Task: estimate the DD-PBE0 on HSE06 geometries result for Rh on Hf's site in monoclinic HfO2 [P21/c] (charge +1, spin 1, about C1 symmetry, nucleus: O with 1 Rh at 1.90 Å and 2 Hf at 2.12 Å, 1.9 Å from the atom with the most spin).
Answer: ¹⁷O Fermi contact term -6.39 MHz, ¹⁷O anisotropic HFCC A$_{aniso}$ (A∥ = A$_{iso}$ + 2A_aniso) -10.5 MHz, C$_{Q}$(¹⁷O) -6.66 MHz and N↑ − N↓ in the atom's Voronoi cell 0.102 electrons

Task: estimate the harmonic transition-state theory on RPBE//rev-vdW-DF2 result for CoCl$_{2}$* → CoCl* + Cl* on Co-precovered Co/Si-terminated CoSi(100) (20.5 Co/nm²) (1.17 nm² cell).
Answer: log10 k$_{b}$ (s⁻¹ per site, unit coverages) at 300 °C 10.7 and log10 of the fraction of gas-phase collisions with the surface that lead to reaction at 300 °C 0.0

Q: What does r2SCAN on HSE06 geometries give for Be on the Si site complexed with Ti on the Si site in 4H-silicon carbide (4H polytype, charge -1, spin 1/2, on the hexagonal site of Si and the quasi-cubic site of Si, about C1 symmetry, nucleus: Si with 4 C at 1.86 to 1.90 Å, 1.86 Å from the atom with the most spin, the 2nd highest in isotropic coupling's size of 3 such) (remark: the isotropic part lacks core polarization)?
A: The isotropic HFCC of ²⁹Si is 24.9 MHz and the axial spin-dipolar term b of the ²⁹Si A-tensor (A∥ = a$_{iso}$ + 2b) is 0.63 MHz.

Q: What does DFT (r2SCAN) give for Ca on Ga's site next to Ge on Ga's site in β-Ga2O3 [C2/m] (in its lowest form at each charge) (remark: not checked against measurements)?
A: The Ω$_{rel}$ at q = 0 is 11.2 Å3, the rate of change of formation energy with (001) in-plane biaxial tensile strain at charge 0 is -207 meV/% and the strain derivative of the defect formation energy under uniaxial tension along [100], charge state 0 is -46 meV/%.